BaSb2P [C2/m, No. 12], neutral Sb antisite on the P site (SbP), 32-atom cell by r2SCAN -> calculated energy gap between occupied and unoccupied states 0.138 eV
Nb4AlC2 [Cmcm, No. 63], Sn dopant on an Al site (SnAl), 1 in 4 by r2SCAN -> substitution energy E_sub 0.98 eV